With HISS, we obtain for Zn on Ga's site next to a vacancy of Ga in InGaZnO4 (space group P2/m) (with its cations ordered, net spin 2 μB at charge 0 and 1 μB at charge -1) (remark: this method missed its lab check) a transition level above valence band (0/-1) of 2.06 eV and a transition level below conduction band (0/-1) of 1.98 eV. With r2SCAN with HSE06 band edges, we obtain for Ir on Al's site in InAl3P4 (space group P-43m) (an ordered alloy, in the growth that favours it most, with chemical potentials relative to the elements of -1.21 eV for Ir and -0.86 eV for Al) (remark: an unsure finite-size correction; not checked against measurements) a formation energy with Fermi level at valence band top (charge -3) of 9.80 eV. Calculations on COOH(a) → CO(a) + OH(a), HfN(100), Hf/N termination with optB88-vdW//rev-vdW-DF2 (remark: the same calculation in rev-vdW-DF2 missed its lab check) yield an activation barrier from the adsorbed reactant of 0.40 eV. With RPBE//r2SCAN+rVV10, we obtain for the reaction Sn(acnac)3* + F* → Sn vacancy + SnF(acnac)3(g) (acnac = 4-iminopent-2-en-2-olate) at a top Sn atom (originally bonded to 5 O and 1 F) on fluorinated rutile SnO₂(110) surface with F coverage of 9.3 nm⁻² (1.29 nm² surface cell) (remark: not checked against measurements; a state may be metastable; crowded by its periodic images; sensitive to the slab's thickness) a desorption energy of the etch product of -0.24 eV. With HSE, we obtain for a Fe_{Ga}-S_{N} pair in GaN (charge 0, spin 2, about Cs symmetry, nucleus: Fe with 3 N at 1.97 to 2.05 Å and 1 S at 2.29 Å, part of the defect and with the most spin) (remark: transition-metal guests' couplings missed their lab check; the orbital term is left out, and may be large) a principal ⁵⁷Fe hyperfine value (smallest in size) of 2.26 MHz, a principal ⁵⁷Fe hyperfine value (middle in size) of -13.9 MHz, a principal ⁵⁷Fe hyperfine value (largest in size) of -15.7 MHz and a core-polarization part of the isotropic ⁵⁷Fe hyperfine coupling of -28.9 MHz. With GGA-PBEsol, we obtain for the band of the antisymmetric C-H stretch of CH3 bonded to Si (4 modes per cell) at the reacting site after the step O-H* + SiMe3(OEt) → O-SiMe2(OEt)* + CH4 on α-cristobalite SiO2(101) with 4.9 single silanols per nm² (1.6 nm² cell) (remark: not checked against measurements; the product may have lower forms; rough, from few k-points) an infrared intensity (per cell, summed over both in-plane directions) of 11 km/mol. Calculations on BeTe (space group F4̄3m) (under uniaxial tension along [110], all other stress components relaxed) with r²SCAN yield a true tensile stress (at 30% tensile strain) of 11.5 GPa and a true tensile stress (at 32.5% tensile strain) of 11.2 GPa. With GGA-PBEsol, we obtain for the band of the antisymmetric N-B stretch of BH2 bonded to B and N (2 modes per cell) at the reacting site after the step N-H* + B2H6 → N-B2H5* + H2 on NH₂/NH-terminated β-Si₃N₄(0001) (6.0 NH₂ nm⁻², 6.0 NH nm⁻²) (cell area 1.5 nm²) (remark: not checked against measurements; the product may have lower forms) an infrared intensity (per cell, field normal to the surface) of 18 km/mol. With PBE0-D3(BJ)//ωB97X-D3(BJ), we obtain for the protolysis reaction Al(CH₃)₂Cl(g) + (CH₃)₃CNH₂(g) → Al((CH₃)₃CNH)(CH₃)Cl(g) + CH₄(g) a reaction enthalpy at 298 K of -90.3 kJ/mol. Calculations on the surface reaction (CH₃)₃CNH₂(ad) → CH₃C(CH₂)(CH₃)NH₂(ad) + H(ad) on ethylbenzene-modified Mo(110) (1.7 molecules nm⁻²) (1.75 nm² cell, PhEt: ethylbenzene) with rev-vdW-DF2 (remark: this method missed its lab check on clean surfaces' barriers; the layer rearranges into a higher form than its reference, and a lower one may exist; the search may have missed a lower arrangement of the layer; any barrier to entering the layer is left out) yield an energy of the transition state relative to the gas-phase reactant of -0.26 eV. Calculations on Al(CH₂CHCH₂)(C₂H₅)₂ on Al-terminated NiAl(100) with rev-vdW-DF2 (remark: some starts fell apart, so it may be short-lived) yield a shortest bond from adsorbate Al to surface Al of 2.63 Å, a shortest bond from adsorbate C to surface Al of 2.02 Å, a longest Al-C bond length within the adsorbate of 2.38 Å and a C-C bond length within the adsorbate of 1.53 Å. Calculations on a C atom (bonded to 3 H and C; one of 8 alike) of intact adsorbed Hf(OiPr)4 on amorphous Al₂O₃ with a surface OH density of 7.2 nm⁻² (0.45 nm⁻² coverage) with r2SCAN ΔSCF on r2SCAN+rVV10 geometries (remark: not checked against measurements; one small patch, and a learned potential made the glass; the surface is metastable, as it has a lower form) yield a core-level C 1s binding-energy shift (relative to C bonded to 3 H and C in gaseous Hf(OiPr)4) of -0.73 eV, an initial-state part of the C 1s shift (relative to C bonded to 3 H and C in gaseous Hf(OiPr)4) of 0.06 eV and a final-state (screening) part of the C 1s shift (relative to C bonded to 3 H and C in gaseous Hf(OiPr)4) of -0.79 eV. With rev-vdW-DF2//r2SCAN+rVV10, we obtain for the reaction BCl3(g) → BCl2* + Cl* (dissociative adsorption) at two bonded surface atoms (bare Ge and bare Ge) on hydrogen-passivated germanium (110) surface outside the reaction site (1.36 nm² surface cell) (remark: not checked against measurements) an adsorption energy before reaction (negative if bound) of -0.32 eV and a reaction energy (from the separated reactants to the product) of -1.08 eV. Calculations on the recoil ejection of OH from the surface of hydroxylated monoclinic HfO2(-111), with 2.3 terminal OH, 2.3 bridging OH and 2.3 H2O per nm² (single trajectory, recoil energy 8.088 eV, whole OH group kicked along the outward surface normal, 1 O–Hf bond to the surface, group's O atom 0.56 Å below the topmost atom, 1.31 nm² cell, 0 K) with r2SCAN molecular dynamics (remark: the fragment may still share charge with the slab where its flight was stopped) yield a rise of the OH (at 50.29 fs) of 3.56 Å, a rise of the OH (at 59.24 fs) of 4.01 Å, a rise of the OH (at 70.11 fs) of 4.53 Å and a rise of the OH (at 81.09 fs) of 5.04 Å. Calculations on the Cu_{Al} defect in rhombohedral LaAlO₃ (net magnetization 0 μB (q = +2), 1 μB (q = +1)) with HSE (remark: the spin is unsure; a lower electronic state was found; such barriers missed their lab check, and real ones can be far lower) yield a classical capture barrier from the configuration-coordinate curves (hole capture at charge +1) of 0.13 eV and a Marcus capture barrier (hole capture at charge +1) of 0.13 eV. With r2SCAN+rVV10, we obtain for the reaction Me* → CH2* + H* (ligand's decomposition on a metal; following CH4 → Me* + H) on clean (110) surface of W (1.13 nm² surface cell) an activation barrier of 0.59 eV and a reverse barrier of 0.95 eV.